Calculated properties

## Sc8CTe3Se3 (space group R-3m, #166)
DFT-r2SCAN results
interband ε2 (3 eV): 6.1
interband ε2 (5 eV): 7.7

## AuCu4Pd (space group P21/m, #11)
DFT-r2SCAN results
interband ε2 (0.5 eV): 46
interband ε2 (0.75 eV): 39
interband ε2 (1 eV): 31
interband ε2 (1.25 eV): 20
interband ε2 (1.5 eV): 15
interband ε2 (2 eV): 12

## Nb5Si2As (space group I4/mcm, #140)
DFT-r2SCAN results
interband ε2 (3 eV): 16
interband ε2 (5 eV): 12

## RhSr2Ge (space group R3m, #160)
r²SCAN+rVV10 results
interband ε2 (0.5 eV): 46
interband ε2 (0.75 eV): 18
interband ε2 (1 eV): 11
interband ε2 (1.25 eV): 12
interband ε2 (1.5 eV): 9.1
interband ε2 (2 eV): 5.6

## InCuPdBa (space group R3m, #160)
DFT-r2SCAN results
interband ε2 (3 eV): 4.6
interband ε2 (5 eV): 3.5

## Ga3AgPd (space group C2/m, #12)
DFT-r2SCAN results
interband ε2 (3 eV): 12
interband ε2 (5 eV): 5.6

## Ag3Ca2 (space group R-3m, #166)
DFT-r2SCAN results
interband ε2 (3 eV): 3.3
interband ε2 (5 eV): 3.7

## In2Au8Sb (space group C2/m, #12)
DFT-r2SCAN results
interband ε2 (0.5 eV): 117
interband ε2 (0.75 eV): 73
interband ε2 (1 eV): 53
interband ε2 (1.25 eV): 43
interband ε2 (1.5 eV): 33
interband ε2 (2 eV): 20

## Zn11RuZr (space group C2/m, #12)
DFT-r2SCAN results
interband ε2 (0.5 eV): 87
interband ε2 (0.75 eV): 63
interband ε2 (1 eV): 45
interband ε2 (1.25 eV): 36
interband ε2 (1.5 eV): 25
interband ε2 (2 eV): 21

## AlAg4Mg3 (space group I4/mmm, #139)
DFT-r2SCAN results
interband ε2 (0.5 eV): 75
interband ε2 (0.75 eV): 31
interband ε2 (1 eV): 16
interband ε2 (1.25 eV): 11
interband ε2 (1.5 eV): 8.2
interband ε2 (2 eV): 25

## FeRuRhSn (space group F-43m)
DFT-r2SCAN results
interband ε2 (0.5 eV): 9.5
interband ε2 (0.75 eV): 14
interband ε2 (1 eV): 14
interband ε2 (1.25 eV): 16
interband ε2 (1.5 eV): 23
interband ε2 (2 eV): 26

## Al5ZnRu4 (space group P4/mmm, #123)
DFT-r2SCAN results
interband ε2 (3 eV): 11
interband ε2 (5 eV): 8.5

## Cu4Y3Ge2Si2 (space group Immm, #71)
DFT-r2SCAN results
interband ε2 (3 eV): 16
interband ε2 (5 eV): 9.1

## Y4CNSe2 (space group P2/m)
DFT-r2SCAN results
interband ε2 (0.5 eV): 0.84
interband ε2 (0.75 eV): 0.23
interband ε2 (1 eV): 0.11
interband ε2 (1.25 eV): 0.08
interband ε2 (1.5 eV): 0.36
interband ε2 (2 eV): 3.5

## CdPt2Rb2 (space group R-3m, #166)
r²SCAN+rVV10 results
interband ε2 (3 eV): 3.1
interband ε2 (5 eV): 2.6

## ordered Ba0.75Sr0.25Al2 (space group R3m, #160)
DFT-r2SCAN results
interband ε2 (0.5 eV): 53
interband ε2 (0.75 eV): 54
interband ε2 (1 eV): 32
interband ε2 (1.25 eV): 28
interband ε2 (1.5 eV): 29
interband ε2 (2 eV): 17

## Pt2PdCa3 (space group Cmmm, #65)
DFT-r2SCAN results
interband ε2 (0.5 eV): 56
interband ε2 (0.75 eV): 45
interband ε2 (1 eV): 52
interband ε2 (1.25 eV): 45
interband ε2 (1.5 eV): 30
interband ε2 (2 eV): 11

## Zn8Ag3Y (space group P3m1, #156)
DFT-r2SCAN results
interband ε2 (3 eV): 14
interband ε2 (5 eV): 4.8

## PtHf4Ge (space group P4/mcc, #124)
DFT-r2SCAN results
interband ε2 (0.5 eV): 80
interband ε2 (0.75 eV): 53
interband ε2 (1 eV): 36
interband ε2 (1.25 eV): 28
interband ε2 (1.5 eV): 20
interband ε2 (2 eV): 19

## PdWTi2 (space group P4/mmm, #123)
DFT-r2SCAN results
interband ε2 (3 eV): 14
interband ε2 (5 eV): 11

## InIrNiHf (space group F-43m, #216)
DFT-r2SCAN results
interband ε2 (0.5 eV): 113
interband ε2 (0.75 eV): 96
interband ε2 (1 eV): 35
interband ε2 (1.25 eV): 15
interband ε2 (1.5 eV): 14
interband ε2 (2 eV): 13

## CaZr2Pt2 (space group I4/mmm)
DFT-r2SCAN results
interband ε2 (0.5 eV): 35
interband ε2 (0.75 eV): 37
interband ε2 (1 eV): 35
interband ε2 (1.25 eV): 19
interband ε2 (1.5 eV): 16
interband ε2 (2 eV): 11

## Ga3InAu4Ca2 (space group P-4m2, #115)
DFT-r2SCAN results
interband ε2 (3 eV): 5.4
interband ε2 (5 eV): 6.0

## GaMn4Mo (space group F-43m, #216)
DFT-r2SCAN results
interband ε2 (0.5 eV): 94
interband ε2 (0.75 eV): 57
interband ε2 (1 eV): 46
interband ε2 (1.25 eV): 51
interband ε2 (1.5 eV): 43
interband ε2 (2 eV): 36

## Zn4AuZr (space group P6/mmm, #191)
DFT-r2SCAN results
interband ε2 (0.5 eV): 38
interband ε2 (0.75 eV): 33
interband ε2 (1 eV): 28
interband ε2 (1.25 eV): 24
interband ε2 (1.5 eV): 19
interband ε2 (2 eV): 16

## Ru5Mg2SiP2 (space group P4/mbm, #127)
DFT-r2SCAN results
interband ε2 (3 eV): 12
interband ε2 (5 eV): 8.6

## BaPdAs2 (space group Cmcm)
DFT-r2SCAN results
interband ε2 (3 eV): 7.9
interband ε2 (5 eV): 7.1

## Ti3Mo3B4 (space group Amm2)
DFT-r2SCAN results
interband ε2 (3 eV): 19
interband ε2 (5 eV): 13

## Ni2B (space group I4/mcm, #140)
DFT-r2SCAN results
interband ε2 (3 eV): 12
interband ε2 (5 eV): 7.7

## ZnAuLa (space group Pnma, #62)
DFT-r2SCAN results
interband ε2 (3 eV): 7.9
interband ε2 (5 eV): 7.1

## La2MgPd (space group P4/mmm)
DFT-r2SCAN results
interband ε2 (0.5 eV): 62
interband ε2 (0.75 eV): 43
interband ε2 (1 eV): 26
interband ε2 (1.25 eV): 21
interband ε2 (1.5 eV): 20
interband ε2 (2 eV): 15

## Sn4Au3AgBa2 (space group P-4m2, #115)
DFT-r2SCAN results
interband ε2 (3 eV): 11
interband ε2 (5 eV): 6.2